BaCaZnS3 (space group Cmcm), neutral Ca vacancy, 36-atom cell; HSE06; calculated widest DOS gap near the Fermi level EF 2.739 eV; calculated HOMO-LUMO gap 0.000 eV; largest local spin magnetic moment μ_spin 0.283 μ_B
Nb5Ni, (010) film, about 13 Å thick ({110} on the underlying cubic axes), with V for the outermost Nb; HISS+SOC; electron work function 4.45 eV
Y3In3Ga2N8 (space group No. 6), neutral vacant In site (Va_In) (site 3 of 3), 32-atom simulation cell; r2SCAN+D3(BJ); M_tot per cell 3 μ_B; largest local spin magnetic moment μ_spin 0.736 μ_B
BaMnPF (space group No. 129), neutral P self-interstitial (P_i), 32-atom simulation cell; PBEsol (remark: doubtful); M_tot per cell 10.45 μ_B
ScBiFe2O6 (space group No. 38); r2SCAN+rVV10 (remark: not the ground state); largest local spin magnetic moment μ_spin 3.829 μ_B
V6IrGa (space group Pm-3), neutral V vacancy, 32-atom cell, from the pure elements; PBEsol; formation enthalpy 2.84 eV
Ir5Al (space group No. 65), substitutional Ag on the Ir site (Ag_Ir) (site 1 of 3), 1 of 30 replaced; PBEsol; ΔE_sub 1.15 eV
PtNb2Te6 (space group No. 12); HSE06 (remark: doubtful: it includes the strain energy of another functional's geometry); E_form -0.53 eV/atom